First-principles data

Si(100)-(2×1), with one H on each dimer atom, then modified (H replaced by F: 0.8 per nm²), recoil ejection of SiF from the surface, kick along the outward normal to the group SiF as a whole, which has 3 Si-Si bonds to the surface and whose Si lies 1.51 Å below the highest atom, 1.18 nm² cell at 0 K, one trajectory after a recoil of 8.685 eV / r2SCAN molecular dynamics / ΔE$_{pot}$(t = 8.8 fs) 0.97 eV / ΔE$_{pot}$(t = 19.3 fs) 3.01 eV / ΔE$_{pot}$(t = 31.3 fs) 4.76 eV / ΔE$_{pot}$(t = 44.8 fs) 5.49 eV / ΔE$_{pot}$(t = 61.3 fs) 5.71 eV / ΔE$_{pot}$(t = 80.8 fs) 6.38 eV